DFT results

Formula & Space group & Functional & Remark & Enthalpy of formation [eV/atom] \\
\hline
TaNbC$_{2}$ & C2/m & GGA-PBE & - & -0.6 \\
Cu$_{2}$InAlO$_{4}$ & P$\bar{3}$m1 & MACE-MPA-0 (machine-learned potential) & - & -1.6 \\
CuBiNF & P3m1 & LDA & doubtful: it includes the strain energy of another functional's geometry & -0.3 \\
Ta$_{2}$Hf$_{2}$CN$_{3}$ & P$\bar{6}$m2 & GGA-PBE & - & -1.2 \\
SnSb$_{2}$P$_{2}$I$_{2}$ & R3m & PET-MAD-S 1.6 (machine-learned potential) & - & 0.1 \\
Ni2PCl & P4mm & GGA-PBE & doubtful: it includes the strain energy of another functional's geometry & -0.1 \\
Co$_{2}$PdSi$_{6}$ & Immm & GGA-PBEsol & - & -0.5 \\
Fe$_{2}$CTe & Pmc2$_{1}$ & SCAN & doubtful: it includes the strain energy of another functional's geometry & 0.6 \\
BeZn$_{3}$O$_{4}$ & Cm & GGA-PBE & - & -1.7 \\
Pt$_{2}$CdCoO$_{4}$ & P2/m & LDA & doubtful: it includes the strain energy of another functional's geometry & -0.9 \\
Nb$_{6}$PtPd & P4/mmm & GGA-PBE & - & -0.2 \\
Ga4P2AsSb & R3m & revPBE+D3(BJ) & doubtful: it includes the strain energy of another functional's geometry & -0.2 \\